Computed values

We ran HSE06 on a SrCa2In2Ge(010) slab in Cmcm, #63 (11.7 Å film) and found that its DOS near EF (about ±0.2 eV) is 0.311 states/eV per atom. When an AlB3As4(11-20) slab in R3m, #160 (5.2 Å film) is calculated with PBEsol, the DOS near EF (about ±0.2 eV) is 0.323 states/eV per atom. When InBi in P4/nmm, #129 is calculated with r2SCAN, the DOS near EF (about ±0.2 eV) is 0.258 states/eV per atom and the Fermi velocity averaged over the Fermi surface is 7.041 10⁵ m/s. When a Ba2Sr6Au(111) slab in Fm-3m, #225 (21.1 Å film) is calculated with HSE03 (remark: doubtful), the DOS near EF (about ±0.2 eV) is 1.173 states/eV per atom.